According to r²SCAN, SrPd₅ [P6/mmm] has a middle principal plasma frequency normalised by the highest of 0.81, a solar absorptance α_s (flat surface) of 35 %, a visible light transmittance of a film 10 nm thick of 27 %, a localized surface plasmon resonance quality factor −ε_1/ε_2 at 633 nm of 0.51, a R(633 nm) of 63 % and a reflectivity difference ΔR between polarisations at λ = 633 nm of 7 points.
At the r2SCAN+rVV10 level, Hf2Pt3 [I4/mmm] shows a middle principal plasma frequency normalised by the highest of 1, a solar absorptance α_s (flat surface) of 51 %, a visible light transmittance of a film 10 nm thick of 43 %, a localized surface plasmon resonance quality factor −ε_1/ε_2 at 633 nm of 0.00, a R(633 nm) of 31 % and a reflectivity difference ΔR between polarisations at λ = 633 nm of 1 points.